First-principles data

ordered Ba0.5Ca0.5AgTeF (P4mm), pressurized to 2 GPa by DFT-r2SCAN -> volume 22 Å³/atom
BiSbSeTe2 (P2/m) by r²SCAN+D3(BJ) -> volume 32 Å³/atom
ordered CdS0.6Se0.2Te0.2 (R3m) by Stillinger-Weber (force field) -> volume 27 Å³/atom
La3CoSn (Pm-3m), +1.6% biaxial strain in the (111) plane by DFT-PBEsol -> volume 29 Å³/atom
SrGaN (P4/nmm), -3% uniaxial strain along [100] by DFT-HSE06 -> volume 18 Å³/atom
NbCu3 (P63/mmc) by DFT-PBEsol -> volume 13 Å³/atom
Al3Ga3N5As (P3m1) by PET-MAD-S 1.6 (machine-learned potential) -> volume 12 Å³/atom
Mg2PbSnSeTe3 (Pm) by BEEF-vdW -> volume 35 Å³/atom